{"compound": "wurtzite aluminium nitride", "system": "nearest-neighbor Si(Al)–Zr(Al) pair, charge 0, spin 1, about C1 symmetry, nucleus: Al with 4 N at 1.87 to 1.92 Å, 2.88 Å from the atom with the most spin", "method": "HSE", "remark": "the isotropic part lacks core polarization", "smallest-magnitude principal value of the ²⁷Al hyperfine tensor [MHz]": 6.22, "intermediate-magnitude principal component of A(²⁷Al) [MHz]": 6.68, "²⁷Al principal hyperfine constant Aii (largest in magnitude) [MHz]": 8.24}
{"compound": "α-aluminum(III) oxide", "system": "nearest-neighbor Cl(O)–Y(Al) pair, charge +2, spin 1/2, about C1 symmetry, nucleus: Al with 6 O at 1.84 to 1.96 Å, 1.93 Å from the atom with the most spin", "method": "HSE", "remark": "the isotropic part lacks core polarization", "smallest-magnitude principal value of the ²⁷Al hyperfine tensor [MHz]": -12.7, "intermediate-magnitude principal component of A(²⁷Al) [MHz]": -17.5, "²⁷Al principal hyperfine constant Aii (largest in magnitude) [MHz]": -17.7}